compound & space group & system & theory & remark & result & measured \\
\hline
R-niobium pentoxide & - & ε_[010] = +1%, uniaxial & DFT-LDA & - & calculated electronic band gap 1.85 eV & unstrained Nb2O5 (phase not stated): band gap = 3.4 eV (approximate) \\
orthorhombic AgTi & Pmma & - & HSE06 hybrid DFT & without LO-TO splitting & highest-frequency Γ mode without LO–TO splitting 218 cm⁻¹ & - \\